When the P_O defect in rutile SnO2 in P42/mnm (net charge +3, off-centre P in the optimised geometry, akin to an interstitial with an adjacent vacancy) is calculated with HSE06, the 3rd shortest P–O distance, counting neighbors of P and of its unrelaxed position is 3.73 Å and the stretching constant k(P–O) for the 3rd nearest O among atoms neighboring P or its starting site is -0.7 eV/Å².
We ran HSE06 on r²SCAN geometries on As-site N at a perfect 60° dislocation with As core in cubic GaAs in F-43m (Burgers vector 1/2⟨110⟩, line along ⟨110⟩, glide plane (111), core structure: glide set, with a 5/7 ring and a single period, one defect per 16.0 Å of line) (remark: the same calculation in r2SCAN missed its lab check in Si) and found that its defect–dislocation binding energy at EF = EV + 0.17 eV, positive for attraction is 1.14 eV and its defect–dislocation binding energy at EF = EV + 1.08 eV, positive for attraction is 1.14 eV.
When a Zn atom (bonded to 4 O; 3.73 Å from the defect) at interstitial H (charge -1; as a hydroxyl; nearest metals Ga at 2.3 Å, Ga at 2.4 Å, In at 2.8 Å, In at 2.8 Å and Zn at 2.9 Å) in a-InGaZnO (In:Ga:Zn = 1:1:2) is calculated with LAK on r²SCAN geometries (remark: such values missed their lab check; a learned potential made the glass; it may ionize in a larger cell; metals trap two of the electrons, and in HSE06 such forms are almost never as stable as charge +1; includes a lasting rearrangement of the glass), the ⁶⁷Zn quadrupolar coupling constant C_Q is -21.8 MHz.
We ran HSE06 on the Mn_Sc defect in monoclinic ScAl7N8 in Cm (ordered alloy) (remark: this method missed its lab check) and found that its highest stable charge state is 2 e and its q_min (lowest stable charge state) is -1 e.
We ran RPBE on V impurity at the Σ9 (114)[1-10] symmetric tilt grain boundary in body-centered cubic Mo (one impurity atom per 0.84 nm²) (remark: only its sign in r2SCAN was checked against measurements) and found that its solute-induced change in the work of separation per solute atom in the Rice-Wang model, solute staying where cleavage leaves it (negative = embrittling) is 0.28 eV.
We ran HSE06 on r²SCAN geometries on an O atom (bonded to 2 In and 1 Ga; 3.09 Å from the defect) at an O vacancy (charge +2; the missing O was bonded to 2 In and 1 Zn; nearest metals In at 2.3 Å, Zn at 2.4 Å, In at 2.6 Å, Zn at 2.9 Å and In at 3.1 Å) in a-InGaZnO (In:Ga:Zn = 4:1:1) (remark: such values missed their lab check; a learned potential made the glass) and found that its ¹⁷O quadrupolar coupling constant C_Q is 5.10 MHz.
We ran r²SCAN+rVV10//rev-vdW-DF2 on the reaction Rh(EtCp)(CO)2(g) + 2 CH3OH(g) → Rh(s) + EtCpH(g) + 1/20 cyclo[C(CHCH3)CHCHCHCH](g) + 2 CO2(g) + 33/20 CH4(g) (EtCpH: 1-ethylcyclopentadiene) (remark: this method missed its lab check, putting depositions too far uphill) and found that its ΔE_rxn (electronic) is -2.11 eV, its reaction free energy at 200 °C with each gas at 1 bar is -3.07 eV, its reaction free energy at 300 °C with each gas at 1 bar is -3.24 eV and its reaction free energy at 400 °C with each gas at 1 bar is -3.41 eV.
We ran LDA on polar orthorhombic (Pca21) Hf0.5Zr0.5O2 with Sc on 3.12% of the cation sites and H on 1.56% of the anion sites (stress-free, one quasi-random Zr16Hf15ScO63H cell) and found that its mean static k value at fixed strain is 22.6, its long-axis (a) static dielectric constant, strain-clamped is 19.9, its ε22(0), electronic plus ionic, at fixed strain is 24.6 and its static dielectric tensor component ε33 at fixed strain, with 3 along the polar axis c is 23.3.
We ran r²SCAN on HSE06 geometries on the Nb_Si defect in β-Si3N4 (charge -1, spin 1, about Cs symmetry, nucleus: N with 2 Si at 1.66 to 1.67 Å and 1 Nb at 2.02 Å, 2.02 Å from the atom with the most spin, mean of 2 alike) and found that its CQ(¹⁴N) is 1.24 MHz and its spin density integrated over the atom's Voronoi cell is 0.091 electrons.
When an ordered monolayer of the aminosilane C12H29NSi (O-H* + R-SiMe2(NMe2) → O-SiMe2R* + HNMe2, R = octyl) on hydroxylated α-Al2O3(1-102), with 4.1 terminal OH and 4.1 bridging OH per nm² (2.74 molecules per nm², 2 per cell) is calculated with rev-vdW-DF2 (remark: not checked against measurements), the ΔE_rxn per molecule (vs uncoated surface + gas, negative if favourable) is -1.27 eV and the monolayer formation energy per unit area from the uncoated surface and the gas (negative if favourable) is -3.5 eV/nm².
When the first intermediate in the aqueous cleavage of the Hf-N bond of Hf(NH2)3-NHHf(NH2)3 (a cluster model of a nitrogen-rich nitride of Hf) by F⁻ (3 further explicit waters, etchant at 1 mol/L, a path on which the metal first binds the new group; at this point: with the bond whole and a new group other than water on the metal) is calculated with B3LYP-D4/C-PCM, the Hf–N distance to the leaving group is 2.290 Å.
When a C atom (in C9H24HfN3; bonded to 2 H, N and C; one of 3 alike) of the adsorbed product of the step O-H* + Hf(NEtMe)4 → O-Hf(NEtMe)3* + HNEtMe on hydroxylated wurtzite ZnO(10-10) (OH_t 3.0 nm⁻², OH_br 3.0 nm⁻², H2O 3.0 nm⁻²) (θ = 0.75 nm⁻²) is calculated with PBEsol ΔSCF on r²SCAN+rVV10 geometries (remark: not checked against measurements; the product may have lower forms), the C 1s chemical shift referenced to the carbon atom bonded to 2 H, N and C in the free tetrakis(ethylmethylamido)hafnium molecule is -0.79 eV.
When Hf on Au's site in AuAl2 in Fm-3m (rich limits set by the pure elements or spontaneous vacancies, ignoring other compounds) is calculated with RPBE on r²SCAN geometries (remark: not checked against measurements), the solution energy of Hf under Au-rich conditions, relative to bulk Hf is 3.52 eV and the solution energy of Hf under Al-rich conditions, relative to bulk Hf is 2.27 eV.
We ran LAK on r²SCAN geometries on O-doped InSb (F-43m, 4.5×10²⁰ cm⁻³, 3.12% of Sb sites substituted) (regular array of uncharged dopant atoms, r2SCAN+rVV10-optimized cell of the undoped host, spin-orbit effects omitted) (remark: not checked against measurements; its carriers are neither clearly free nor bound) and found that its computed mean in-gap impurity-band position ⟨EIB⟩ − E_VBM is 0.35 eV, its computed bottom of the impurity band in the band gap, measured from the valence band maximum is 0.00 eV, its computed top of the impurity band in the band gap, measured from the valence band maximum is 0.45 eV, its occupied fraction of the impurity-derived gap states is 50 %, its percentage oxygen character of the dopant-induced band in the gap is 4 % and its weight of the in-gap impurity band on the neighbors of O is 28 %.
We ran r²SCAN on interstitial O paired with Ti substituting for Al in cubic RuAl in Pm-3m (CsCl prototype, 108-site cell, d = 4.52 Å, non-overlapping host neighbour shells, O neighbours: 2 Al + 1 Ru) and found that its excess relaxation volume of the pair over the two separated defects combined is 0.1 Å3, its largest shift in position of any host atom is 0.32 Å, its Bader charge on Ti is 1.46 e, its d_min(Ti-Ru) is 2.59 Å, its displacement of Ti from the ideal lattice site is 0.02 Å and its Bader charge on O is -1.42 e.
We ran HSE06 on r²SCAN geometries on an O atom (bonded to 1 In, 1 Ga and 2 Zn; 3.15 Å from the defect) at an O vacancy holding one H (charge -1; as H on metal; the missing O was bonded to 2 In and 1 Ga; nearest metals In at 1.9 Å, Ga at 1.9 Å, In at 2.4 Å, Zn at 2.6 Å and Zn at 3.3 Å) in a-InGaZnO (In:Ga:Zn = 2:1:3) (remark: such values missed their lab check; a learned potential made the glass; it may ionize in a larger cell; metals trap two of the electrons, and in HSE06 such forms are almost never as stable as charge +1) and found that its ¹⁷O quadrupolar coupling constant C_Q is -3.06 MHz.
When the (Ta_Zr + Al_Zr) complex in monoclinic ZrO2 (charge -1, spin 1/2, about C1 symmetry, nucleus: O with 1 Ta at 2.02 Å and 2 Zr at 2.08 to 2.11 Å, 2.02 Å from the atom with the most spin) is calculated with HSE06, the integrated p spin density inside the atomic PAW sphere is 0.004 electrons.
We ran PBEsol on rescaled r²SCAN geometries on Cl at a vacancy trap on the Ni sublattice of trigonal Ni2Al3 in P-3m1 (Cl coordinated by 4 Al, vacancy formation energy included, Cl from HCl releasing H2, removed Ni referenced to elemental Ni) (remark: not checked against measurements) and found that its E_sol (no ZPE) is 3.35 eV and its heat of solution with the ZPE correction calculated in r2SCAN is 3.34 eV.
When a Ga atom (bonded to 4 O; 3.67 Å from the defect) at interstitial H (charge -1; as a hydroxyl; nearest metals Ga at 2.4 Å, Ga at 2.5 Å, Ga at 2.5 Å, Ga at 2.7 Å and Ga at 2.9 Å) in amorphous Ga-Zn oxide (Ga:Zn = 5:1) is calculated with HSE06 on r²SCAN geometries (remark: such values missed their lab check; a learned potential made the glass; metals trap two of the electrons; includes a lasting rearrangement of the glass), the nuclear quadrupole coupling constant C_Q of ⁷¹Ga is 13.2 MHz.
We ran r²SCAN on HSE06 geometries on the (Li_Al + Hf_Al) complex in w-AlN (charge 0, spin 1/2, about C1 symmetry, nucleus: N with 3 Al at 1.89 to 1.91 Å and 1 Li at 2.26 Å, with the most spin) and found that its CQ(¹⁴N) is 5.32 MHz and its spin density integrated over the atom's Voronoi cell is 0.729 electrons.
We ran ωB97X-D3(BJ) on the gas-phase protolysis V(N(CH3)2)4 + HCOOH → V(N(CH3)2)3(HCOO) + HN(CH3)2 and found that its r(V–O) for the bond formed in the first product is 2.01 Å, its Mayer bond order between the newly bonded V and O atoms in the first product is 0.94, its Hirshfeld charge of V in the first product is 0.44 e, its interatomic distance R(H-N) of the newly created bond in the second product is 1.01 Å and its MBO of the newly formed H–N bond in product 2 is 0.98.
We ran r²SCAN on HSE06 geometries on Fe on Y's site in cubic Y2O3 in Ia-3 (charge -1, spin 2, on the Y site with 6 O at a mean 2.28 Å, about Ci symmetry, nucleus: Fe with 6 O at 2.22 to 2.31 Å, part of the defect and with the most spin) and found that its spin density integrated over the atom's Voronoi cell is 3.717 electrons.
We ran r²SCAN on a Ga atom (neighbours O at 1.80, 1.84 and 1.92 Å; H at 1.59 Å; nearest metal Ga at 2.79 Å; 1.59 Å from the defect) at an O vacancy holding one H (charge -1; as H on metal; the missing O was bonded to 1 In and 2 Ga; nearest metals Ga at 1.9 Å, In at 2.0 Å, Ga at 2.5 Å, Zn at 2.7 Å and In at 3.1 Å) in a-InGaZnO (In:Ga:Zn = 1:2:1) (remark: such values missed their lab check; a learned potential made the glass; metals trap two of the electrons, and in HSE06 such forms are almost never as stable as charge +1; includes a lasting rearrangement of the glass) and found that its nuclear quadrupole coupling constant C_Q of ⁷¹Ga is 22.1 MHz and its EFG asymmetry parameter η is 0.50.
When Mg_Ga at the P-core Lomer edge dislocation in cubic GaP in F-43m (Burgers vector 1/2⟨110⟩, line along ⟨110⟩, glide plane (001), core structure: 5/7 ring, one defect per 15.4 Å of line) is calculated with r²SCAN (remark: this method missed its lab check in Si; includes the potential of a charged line, which depends on the cell; the crystal between the cell's cores is strongly sheared), the defect–dislocation binding energy for q = -1, positive for attraction is 1.36 eV.
When the reaction La-O + CH3OH → La-OCH3 + H-O of one molecule with one La-O bond in La2Si2O7 in the amorphous state (search over bonds of this kind, lowest result) is calculated with rev-vdW-DF2 on r²SCAN+rVV10 geometries (remark: the same calculation in r2SCAN+rVV10 missed its lab check on reaction energies; a learned potential made the glass; the search is unsure in glasses with a metal; the attacked bond doesn't fully break), the reaction energy ΔE referenced to the isolated molecule and the bare glass, negative if favorable is -0.92 eV.
When a free-standing (111) slab of polar orthorhombic (Pca21) HfO2 with 6 cation layers (polar axis c, with 1 × (OH⁻ added on the positive face and H⁺ added on the negative face), doped with 2 N for O and 1 O vacancy per 45 Å² cell, dopants in the outermost cation layer at the polarization's negative face) is calculated with r²SCAN on r²SCAN+rVV10 geometries (remark: not checked against measurements; includes a lasting rearrangement of the host), the dissolution energy of N from NH3 with formation of H2O is 2.441 eV per N.
When a Zn atom (neighbours O at 1.90, 1.95, 2.04 and 2.09 Å; nearest metal Zn at 2.98 Å) in amorphous In-Ga-Zn oxide (In:Ga:Zn = 1:1:4) (defect-free, quenched sample 6) is calculated with r²SCAN (remark: not checked against measurements; a learned potential made the glass), the Zn 1s BE shift (initial state only) vs. mean Zn BE of the defect-free film is 0.14 eV.
When the reaction of ScF2(H2O)–NHSc(OH)2(H2O) (model compound for ScN) with HF and the H3O⁺ ion that cleaves the Sc–N linkage in water (with 3 extra waters treated explicitly, 1 mol L⁻¹ preassembled etchant, metal first coordinates the incoming group) is calculated with ωB97M-V/SMD//B3LYP-D4 (remark: this method missed its lab check; includes the metal's uptake of water; the metal may hold too few waters; forms with a further bridge, which can be much lower, were left out), the ΔG(separated reactants → reactant complex) at 25 °C is -173.0 kJ/mol, the free energy of the Sc–F bond-forming transition state TS1 relative to the isolated reactants at 25 °C is -140.7 kJ/mol, the G_rel of the intermediate after coordination of a new non-water ligand to the metal and before bond cleavage (25 °C, reference: separated reactants) is -199.8 kJ/mol, the ΔG‡ of the second TS (Sc–N scission with H transfer, 25 °C) measured from the separated reactants is -140.7 kJ/mol and the G(product complex) − G(separated reactants) at 25 °C is -270.3 kJ/mol.
We ran r²SCAN with HSE06 band edges on Mn on Cd's site in zinc-blende CdS in F-43m (remark: a further charge may be stable; this method missed its lab check) and found that its only stable charge state is 0.00 e.
When P42/nmc-phase Hf0.5Zr0.5O2 with 1.56% O-site vacancies left uncompensated (epitaxially strained to the (001) plane of the polar phase at 0% biaxial strain, in its own lowest-energy orientation, single Hf16Zr16O63 SQS) is calculated with PBEsol (remark: the same calculation in r2SCAN+rVV10 missed its lab check), the relative energy (polar Pca2_1 film = 0) is 55.0 meV per formula unit.
When a B atom (bonded to 3 F, and to O of the surface) of intact adsorbed BF3 on hydroxylated anatase TiO2(001), with 4.7 terminal OH per nm² (coverage 0.78 per nm²) is calculated with HSE06 ΔSCF on r²SCAN+rVV10 geometries (remark: not checked against measurements; the real surface's full reconstruction is left out), the B 1s core-level shift with respect to B bound to 3 F atoms in gaseous BF3 is -3.68 eV.
When the reaction SiH4* + F* → SiH3* + HF* on Si-terminated IrSi(011) (axes b < a < c) precovered with 5.1 F per nm² (in-plane cell area 1.57 nm²) is calculated with rev-vdW-DF2 (remark: the barrier may be too high, as the path starts above the reactants' lowest state; DFT didn't follow the whole path), the breaking Si-H bond distance at the TS is 2.15 Å, the length of the forming H-F bond in the transition state is 1.33 Å, the imaginary frequency of the transition state (magnitude, rigid slab) is 921 1/cm, the net atomic Bader charges summed over the adsorbate in the transition state is 0.09 e and the zero-point energy correction to the forward activation energy is -0.06 eV.